Calculated properties

clean (0001) face of ruthenium versus the (0001) face of β-Si3N4 carrying 6.0 OH and 6.0 NH groups per square nanometer, initial uptake of bis(ethylcyclopentadienyl)ruthenium after the inhibitor butanal (100 Pa; a layer with a one-molecule gap in each cell wherever it stays), precursor at 10 Pa; transition-state theory on r2SCAN+rVV10 (no better than guessing on published processes) (remark: this method missed its lab check on sticking probabilities; first steps on ideal surfaces, not a film's selectivity; the slab has a lower form; this approach missed its lab check on selectivity; uptake on Ru(0001) may be too high); log10 of the uptake rate on Ru(0001) over that on hydroxylated Si3N4 (150 °C): 23.1; log10 of the uptake rate on Ru(0001) over that on hydroxylated Si3N4 (250 °C): 18.5; log10 of the uptake rate on Ru(0001) over that on hydroxylated Si3N4 (350 °C): 15.3